Computed values

| compound | system | method | remark | result |
|---|---|---|---|---|
| bromellite (beryllium oxide) | beryllium-site boron, charge +1, atom: Be with 4 O at 1.63 to 1.72 Å, 2.7 Å from the defect | r2SCAN ΔSCF | such values missed their lab check, which had only other elements; functionals differ on Be's initial-state shifts | initial-state contribution to the Be 1s core-level shift relative to the perfect crystal 0.81 eV; final-state contribution to the Be 1s core-level shift relative to the perfect crystal 0.00 eV |
| c-boron nitride | carbon–beryllium complex (C_{N}–Be_{B}), charge 0, atom: Be with 3 N at 1.59 Å and 1 C at 2.04 Å, part of the defect | r2SCAN ΔSCF | such values missed their lab check, which had only other elements; functionals differ on Be's initial-state shifts | initial-state contribution to the Be 1s core-level shift relative to substitutional Be on the B site in charge state -1 1.74 eV |